DFT results

With ωB97M-V//ωB97X-D3(BJ), we obtain for the gas-phase dissociative ionization e⁻ + GaH(OtBu) → GaH + OtBu⁺ (rearranged) + 2 e⁻ (remark: not checked against measurements) a thermochemical threshold energy at 0 K of 8.15 eV.
With B2GP-PLYP-D3(BJ)//ωB97X-D3(BJ), we obtain for the gas-phase ion-pair formation e⁻ + ZrCp(OH)2 → ZrCp(OH)⁺ + OH⁻ + e⁻ (remark: not checked against measurements) a thermochemical threshold energy at 0 K of 9.52 eV.
Calculations on dissociative electron attachment to gas-phase IrHCl₃ yielding Cl⁻ and IrHCl₂ with ωB97M-V//ωB97X-D3(BJ) (remark: not checked against measurements) yield a thermochemical threshold energy at 0 K of -1.25 eV.
With B2GP-PLYP-D3(BJ)//ωB97X-D3(BJ), we obtain for the gas-phase dissociative ionization e⁻ + Ge(OH)(dmamp) → Ge(dmamp)⁺ + OH + 2 e⁻ (dmamp: 1-dimethylamino-2-methyl-2-propoxo) (remark: not checked against measurements) a thermochemical threshold energy at 0 K of 9.53 eV.
With PBE0-D3(BJ)//ωB97X-D3(BJ), we obtain for the ionizing electron–W(C$_{2}$H$_{4}$)(CO)$_{4}$ collision in the gas phase that yields the W(CO)$_{4}$ cation, a neutral C$_{2}$H$_{4}$ fragment and 2 free electrons (remark: not checked against measurements) a thermochemical threshold energy at 0 K of 10.04 eV.
Calculations on the gas-phase dissociative electron attachment e⁻ + InMe2Et → InMeEt + CH3⁻ with B2GP-PLYP-D3(BJ)//ωB97X-D3(BJ) (remark: not checked against measurements) yield a thermochemical threshold energy at 0 K of 2.65 eV.
Calculations on dissociative electron capture by gaseous TaFCl$_{2}$ to give TaFCl⁻ and atomic chlorine with B2GP-PLYP-D3(BJ)//ωB97X-D3(BJ) (remark: not checked against measurements; a ground state's spin is unsure) yield a thermochemical threshold energy at 0 K of 3.44 eV.
Calculations on the gas-phase dissociative electron attachment e⁻ + MgMe(NH2) → Mg(NH2) + CH3⁻ with ωB97M-V//ωB97X-D3(BJ) (remark: not checked against measurements) yield a thermochemical threshold energy at 0 K of 2.81 eV.
Calculations on the gas-phase dissociative electron attachment e⁻ + Zn(OMe)2 → Zn(OMe)⁻ + OCH3 with r²SCAN-D4//ωB97X-D3(BJ) (remark: not checked against measurements) yield a thermochemical threshold energy at 0 K of 1.70 eV.
With PBE0-D3(BJ)//ωB97X-D3(BJ), we obtain for the gas-phase dissociative ionization e⁻ + SbCl2(SMe) → SbCl2 + SMe⁺ + 2 e⁻ (remark: not checked against measurements) a thermochemical threshold energy at 0 K of 11.63 eV.
Calculations on the gas-phase ion-pair formation e⁻ + HfCl3(acac) → HfCl2(acac)⁺ + Cl⁻ + e⁻ (acac: acetylacetonato) with ωB97M-V//ωB97X-D3(BJ) (remark: not checked against measurements) yield a thermochemical threshold energy at 0 K of 6.85 eV.
With r²SCAN-D4//ωB97X-D3(BJ), we obtain for the gas-phase dissociative ionization e⁻ + As(vinyl) → As + C2H3⁺ + 2 e⁻ (remark: not checked against measurements) a thermochemical threshold energy at 0 K of 11.61 eV.
Calculations on the reaction WO$_{2}$S(g) + e⁻ → WOS⁺(g) + O(g) + 2e⁻ with CCSD(T)//ωB97X-D3(BJ) (remark: not checked against measurements) yield a thermochemical threshold energy at 0 K of 14.64 eV.
Calculations on the reaction SiFI$_{2}$(g) + e⁻ → SiFI⁺(g) + I(g) + 2e⁻ with r²SCAN-D4//ωB97X-D3(BJ) (remark: not checked against measurements) yield a thermochemical threshold energy at 0 K of 10.92 eV.
With r²SCAN-D4//ωB97X-D3(BJ), we obtain for the gas-phase ion-pair formation e⁻ + Ga(tBu)3 → Ga(tBu)2⁻ + tBu⁺ + e⁻ (remark: not checked against measurements) a thermochemical threshold energy at 0 K of 7.88 eV.
With ωB97M-V//ωB97X-D3(BJ), we obtain for the gas-phase electron-impact dissociative ionization PbOCl₂ + e⁻ → O⁺ + PbCl₂ + 2e⁻ (remark: not checked against measurements) a thermochemical threshold energy at 0 K of 14.61 eV.